| compound | symmetry | method | result |
|---|---|---|---|
| HoMn12 | I-4m2 | r2SCAN | states at the Fermi level 0.35 per eV per atom |
| YAsS3 | Ama2 | r2SCAN+rVV10 | energy above hull 82 meV/atom; cohesive energy 4.54 eV/atom; density 3.21 g/cm³ |
| BaEuZnTe3 | Cmcm | r2SCAN+rVV10 | magnetic moment 1.2 μB per atom |
| DyZrSb | I4/mmm | r2SCAN+rVV10 | quadrupole coupling size (Sb) 29.3 MHz; highest NQR line (Sb) 8.78 MHz |
| (NH4)3Ga2(PO4)3 | C2/c | r2SCAN | electron effective mass 0.49 electron masses |
| Y5Al2Sb | I4/mcm | r2SCAN | bulk modulus 58 GPa |
| Heusler YAu2In | Fm-3m | r2SCAN | plasma frequency 6.54 eV; rms Fermi velocity 9.40 ×10⁵ m/s; resistivity times mean free path 11.6 ×10⁻¹⁶ Ω m² |
| C20H10O4 | P-1 | r2SCAN+rVV10 | electron density of states mass 5.9 m_e; effective density of conduction states at 300 K 3.6e+20 per cm³; distance to the next conduction band 0.01 eV; hole mass 6.4 m_e; hole density of states mass 5.7 m_e; effective density of valence states at 300 K 3.4e+20 per cm³ |
| GaHPo | Cm | r2SCAN shifted to the HSE06 gap + SOC | refractive index at 589 nm (along c) 2.98; refractive index at 589 nm (along a) 3.68; refractive index at 589 nm (along b) 3.69 |
| Fr2AgBr5 | I4mm | HSE06 | computed least direct gap 1.11 eV; computed band gap with spin-orbit coupling 0.81 eV; computed least direct gap with spin-orbit coupling 0.98 eV |
| Cs4OI2 | I4/mmm | HSE06 | computed band gap 2.0 eV |
| PrAu2In | Fm-3m | r2SCAN | bulk modulus 90 GPa |
| Cs4PtTe | P4/mmm | r2SCAN | electron mass (in the ab plane) 0.42 m_e; electron mass (along c) 0.56 m_e |
| CaLa2VO6 | P2_1/c | r2SCAN+U | electrons per atom (filled shells, O 2p) 4.9; band centre from the valence band top (filled shells, O 2p) -3.22 eV |
| AsOBr | C2 | r2SCAN+rVV10 | volume 24 Å³ per atom |
| RbNa2BO3 | Pmmn | r2SCAN | elastic constant (C44) 18.0 GPa; elastic constant (C55) 14.2 GPa; elastic constant (C66) 10.0 GPa |